Calculated properties

* 3C-silicon carbide, Gd dopant on a C site (Gd_C), charge state +3, Gd relaxed off-center: HSE06 (remark: from a small supercell, whose images affect the defect strongly) Gd self-force constant along the softest principal axis 8.9 eV/Å², on-site force constant of Gd along the intermediate principal axis 20.5 eV/Å², largest eigenvalue of the on-site force-constant matrix of Gd 34.6 eV/Å²
* zinc-blende gallium(III) arsenide (F-43m, cubic), Gd dopant on a Ga site (Gd_Ga), neutral charge state: PBEsol (remark: from a small supercell, whose images affect the defect strongly) Gd self-force constant (same in all directions) 10.1 eV/Å²